Calculated properties

We ran HSE on copper on the silicon site (Cu_Si) in sinoite (disilicon dinitride oxide) and found that its E(0/+) - E_VBM is 0.46 eV, its donor ionization energy (0/+) is 6.12 eV, its acceptor ionization energy (-/0) is 1.15 eV, its E_CBM - E(-/0) is 5.44 eV, its E(2-/-) - E_VBM is 2.62 eV and its E_CBM - E(2-/-) is 3.97 eV.